DFT results

We ran HISS on Zn on Si's site near the interface of amorphous SiO2 on amorphous InGaZnO4 (1.1 Å into the amorphous SiO2 from interface 1, at a site bonded to 4 O) (remark: one site in one model; involves a charge at which the stack's own anions bond to each other; not converged with the cell's size; the same calculation in HSE06 missed its lab check) and found that its Fermi level above the amorphous InGaZnO₄ VBM at which charge states +2 and +1 have equal formation energy is 0.37 eV.

When N-on-O substitutional defect near the amorphous Al₂O₃/amorphous InGaZnO₄ heterointerface (0.4 Å deep in the a-Al₂O₃ layer measured from interface 2, bonded to 2 Al and 2 In) is calculated with HSE06 (remark: one site in one model; a metastable level; this method missed its lab check), the Fermi level above the amorphous InGaZnO₄ VBM at which charge states 0 and -1 have equal formation energy is 1.72 eV, the CTL (0/-1) depth below the a-InGaZnO₄ CBM is 0.91 eV, the Fermi level above the amorphous Al₂O₃ VBM at which charge states 0 and -1 have equal formation energy is 1.57 eV and the CTL (0/-1) depth below the a-Al₂O₃ CBM is 3.87 eV.